First-principles data

hydrogen-terminated Si(001)-2×1 surface, in-plane strain +1.5% (positive = tensile), reaction Si2H6(g) + H* → SiH3* + SiH4(g) (exchange with a surface group; the molecule's Si atom gives one of its own H atoms to the leaving group, and takes the surface's) at a surface Si atom, surface supercell of 2.44 nm² | transition-state theory on r2SCAN+rVV10 (remark: not checked against measurements) | log10[k(800 °C)/s⁻¹], starting from the adsorbed state 3.9
α-cristobalite SiO₂(101) with 4.9 single Si-OH groups per nm², reaction O-Mo(NtBu)2(NMe2)* → O-MoH(NtBu)2* + MeN=CH2 (β-hydride elimination; following O-H* + Mo(NtBu)2(NMe2)2 → O-Mo(NtBu)2(NMe2)* + HNMe2; the grafted Mo is bonded to one O of the surface), surface supercell of 1.63 nm² | transition-state theory on rev-vdW-DF2//r2SCAN+rVV10 (remark: not checked against measurements; the products lie above the transition state) | log10 of the rate constant in s⁻¹ at 100 °C -14.8 | log10 of the rate constant in s⁻¹ at 200 °C -9.0 | log10 of the rate constant in s⁻¹ at 300 °C -5.2 | log10 of the rate constant in s⁻¹ at 400 °C -2.5